Calculated properties

We ran r2SCAN on the F_O–S_O complex in monoclinic hafnium oxide (charge -1, on the O site with 3 Hf at 2.04 to 2.14 Å) (remark: such values missed their lab check, which had only other elements; the frozen core may make Hf's shifts 10 to 20% too large) and found that its initial-state Hf 4f binding-energy shift from the perfect crystal (one atom 4.3 Å from the defect's centre) is -0.51 eV, its initial-state Hf 4f binding-energy shift from the perfect crystal (one atom 4.9 Å from the defect's centre) is -0.30 eV, its initial-state Hf 4f binding-energy shift from the perfect crystal (one atom 5.0 Å from the defect's centre) is -0.36 eV and its initial-state Hf 4f binding-energy shift from the perfect crystal (one atom 5.1 Å from the defect's centre) is -0.39 eV.